DFT results

Within RPBE ΔSCF on r2SCAN+rVV10 geometries, a C atom (in C2H5Zn; bonded to 2 H, C and Zn) of reacted ZnEt2 (split into C2H5Zn (on Ru) and C2H5 (on Ru)) on Ru(0001)-p(2×2)-O (θ = 1/4, hcp sites) (θ = 0.57 nm⁻²) (remark: its lab check passed, but had no case like this; other products may be lower) is found to have a core-level C 1s binding energy (from the Fermi level, calibrated to one measured line) of 283.19 eV.
N on Si's site near the interface of Si4O5N2 on Si(001) (3.9 Å into the Si from interface 1) was studied in TASK (remark: one site in one model; one charge is only metastable; the same calculation in HSE06 missed its lab check), where its transition level above valence band of Si (+1/0) equals -0.09 eV.